First-principles data

DFT-r2SCAN gives FeCo3Ni2 (Cmmm) a calculated density of 8.91 g/cm3, a decomposition energy ΔE_d (compound minus competing phases) of 60 meV per atom, a cohesion energy of 4.72 eV per atom and a Fermi-level density of states of 0.88 per eV per atom.

DFT-r2SCAN gives AlSiCN (Pmn21) a calculated density of 3.24 g/cm3 and a cohesion energy of 6.08 eV per atom.

r2SCAN+rVV10 gives Ba3CeTe7 (Imm2) a calculated density of 5.77 g/cm3, a decomposition energy ΔE_d (compound minus competing phases) of 61 meV per atom and a cohesion energy of 4.12 eV per atom.

r2SCAN+rVV10 predicts that MgGa(BO₃)(CO₃) (R3, rhombohedral) has a calculated density of 3.95 g/cm3, a decomposition energy ΔE_d (compound minus competing phases) of 31 meV per atom and a cohesion energy of 5.90 eV per atom.

DFT-r2SCAN predicts that BeScAlTiO₆ (P2₁/c, monoclinic) has a calculated density of 3.86 g/cm3, a decomposition energy ΔE_d (compound minus competing phases) of 17 meV per atom and a cohesion energy of 6.69 eV per atom.

DFT-r2SCAN predicts that ScGa2RhO6 (P-3m1) has a calculated density of 5.93 g/cm3, a decomposition energy ΔE_d (compound minus competing phases) of 27 meV per atom and a cohesion energy of 5.43 eV per atom.

Measurements on WB (tetragonal, I41/amd) find a cohesive energy of 7.73 eV per atom (atomization energy from thermochemical data at 298 K). Measurements on WB (α, tetragonal, I41/amd) find a density of 16 g/cm³ (theoretical density). DFT-r2SCAN predicts that WB (P6₃/mmc, hexagonal) has a calculated density of 14.61 g/cm3, a cohesion energy of 7.16 eV per atom and a Fermi-level density of states of 0.498 per eV per atom.

DFT-r2SCAN gives LaHg3P3 (P63/mmc) a calculated density of 8.13 g/cm3, a decomposition energy ΔE_d (compound minus competing phases) of 155 meV per atom, a cohesion energy of 2.62 eV per atom and a Fermi-level density of states of 0.03 per eV per atom.

DFT-r2SCAN predicts that Y₃SnB (Pm3̄m, cubic) (NM calculation) has a calculated density of 5.20 g/cm3, a cohesion energy of 4.96 eV per atom and a Fermi-level density of states of 0.258 per eV per atom.

r2SCAN+U gives ordered Lu₂Hf₀.₅Ti₁.₅O₇ (Cc, monoclinic) a calculated density of 7.92 g/cm3.

r2SCAN+rVV10 gives ordered Cd₀.₂₅Zn₀.₇₅Sb₂ (P2₁, monoclinic) a calculated density of 5.59 g/cm3, a decomposition energy ΔE_d (compound minus competing phases) of 22 meV per atom and a cohesion energy of 2.43 eV per atom.

DFT-r2SCAN gives ordered TaW₀.₅Mo₁.₅N (P4mm, tetragonal) a calculated density of 13.51 g/cm3, a decomposition energy ΔE_d (compound minus competing phases) of 21 meV per atom and a Fermi-level density of states of 0.23 per eV per atom.

Experiment gives MoO2 (P21/c) a density of 6.47 g/cm³ (given as specific gravity) and a cohesive energy of 6 eV per atom (heat of atomization of crystalline solid). DFT-r2SCAN predicts that monoclinic MoO₂ has a calculated density of 6.47 g/cm3, a decomposition energy ΔE_d (compound minus competing phases) of -56 meV per atom, a cohesion energy of 5.88 eV per atom and a Fermi-level density of states of 0.16 per eV per atom.

DFT-r2SCAN predicts that Pb₂CdS₃ (P3̄m1, trigonal) has a calculated density of 7.07 g/cm3, a decomposition energy ΔE_d (compound minus competing phases) of 46 meV per atom and a cohesion energy of 3.25 eV per atom.

r2SCAN+U+rVV10 gives V₂BrClF₄ (P2₁/m, monoclinic) a calculated density of 3.51 g/cm3 and a decomposition energy ΔE_d (compound minus competing phases) of 34 meV per atom.

Experimentally, BeO (P63mc) has a density of 3.03 g/cm³ (293 K) and a cohesive energy of 6.07 eV per atom (atomization enthalpy at 298 K, from measured heats, thermochemical cycle). DFT-r2SCAN predicts that wurtzite BeO (P63mc) has a calculated density of 3.03 g/cm3 and a cohesion energy of 6.30 eV per atom.

DFT-r2SCAN gives Ca₃YCu₄O₈ (I4/mmm, tetragonal) a calculated density of 5.23 g/cm3, a decomposition energy ΔE_d (compound minus competing phases) of 43 meV per atom, a cohesion energy of 5.16 eV per atom and a Fermi-level density of states of 0.11 per eV per atom.

As measured, SiSeS (phase not stated) has a density of 2.67 g/cm³ (orthorhombic, shock-synthesised, X-ray density). r2SCAN+rVV10 predicts that SiSeS (Pmmn, orthorhombic) has a calculated density of 3.40 g/cm3, a decomposition energy ΔE_d (compound minus competing phases) of 73 meV per atom and a cohesion energy of 4.09 eV per atom.

r2SCAN+U gives LuVO₃ (Pnma, orthorhombic) a calculated density of 8.31 g/cm3 and a decomposition energy ΔE_d (compound minus competing phases) of -21 meV per atom.

optB86b-vdW predicts that NbWO₄F₂ (P4/mmm, tetragonal) has a calculated density of 5.27 g/cm3, a decomposition energy ΔE_d (compound minus competing phases) of 137 meV per atom and a Fermi-level density of states of 0.19 per eV per atom.

DFT-r2SCAN gives La3YSi8 (P6/mmm) a calculated density of 4.80 g/cm3, a decomposition energy ΔE_d (compound minus competing phases) of 56 meV per atom, a cohesion energy of 5.07 eV per atom and a Fermi-level density of states of 0.69 per eV per atom.

DFT-r2SCAN predicts that Fr₂Si₄O₉ (P1̄, triclinic) has a calculated density of 4.14 g/cm3 and a decomposition energy ΔE_d (compound minus competing phases) of -14 meV per atom.

r2SCAN+rVV10 gives Sc4Se3S (R-3m) a calculated density of 4.77 g/cm3, a decomposition energy ΔE_d (compound minus competing phases) of 42 meV per atom, a cohesion energy of 5.41 eV per atom and a Fermi-level density of states of 0.54 per eV per atom.

DFT-PBEsol gives Ta₂IrAl₃ (P6₃/mmc, hexagonal) a calculated density of 11.63 g/cm3, a decomposition energy ΔE_d (compound minus competing phases) of -48 meV per atom and a Fermi-level density of states of 0.54 per eV per atom.